Simulation summary

PET-OMat-S (machine-learned potential) predicts that the (100) surface of LaCoNiP2 in I-4m2 (7.6 Å film) has a surface energy of 1.0 J/m².
r2SCAN+SOC gives the (100) face of Y-Zn-Ga compound YZnGa₃ in I4mm (12.5 Å film) a density of states within about 0.2 eV of the Fermi level of 0.253 states/eV per atom.
rVV10 gives the As_Al defect (12-fold site) in phi-Al₁₀Mn₃ (1 in 20) a density of states within about 0.4 eV of the Fermi level of 0.600 states/eV per atom, a net spin moment of the cell of 0.005 μB and a largest spin moment on one atom of 0.001 μB.
HSE gives the (110) surface of RuSn4 in Ccce (5.5 Å film) a theoretical band gap of 0.0 eV.
HSE predicts that the V_O⁰ defect in IrLaO₆Sb in P312 (27-atom cell) has a density of states within about 0.4 eV of the Fermi level of 0.005 states/eV per atom, a net spin moment of the cell of 3 μB and a largest spin moment on one atom of 0.581 μB.
GGA-PBEsol gives the V_Al⁰ defect in Y-Ga-Al compound YGaAl₂ in P4/mmm (32-atom cell) a density of states within about 0.4 eV of the Fermi level of 0.337 states/eV per atom.
DFT-LDA predicts that the (110) surface of chalcopyrite CuBSe2 in I-42d (7.4 Å film) has a theoretical band gap of 1.2 eV.
HSE03 predicts that a sheet of HfTaSe (hafnium tantalum selenide) in P4/nmm (3 layers) has a work function of 4.0 eV.